DFT results

substitutional Cl at the O site in amorphous InGaZnO4 quenched at 270 K/ps, at an O site with original Zn–O bonds of 1.87 and 1.98 Å and In–O bonds of 2.08 and 2.22 Å | HISS (remark: a learned potential made the glass; not checked against measurements; one site in one model; includes a lasting rearrangement of the glass) | (+/-) CTL below the CBM: -0.15 eV